At the r2SCAN+rVV10 on rescaled rev-vdW-DF2 geometries level, one Ru atom filling a single Ni vacancy 1.4 Å beneath the Al-terminated (100) facet of NiAl (remark: the same calculation in rev-vdW-DF2 missed its lab check on pure metals) shows an E_segr from a like site at 4.3 Å depth to this site (negative if exothermic) of -0.29 eV.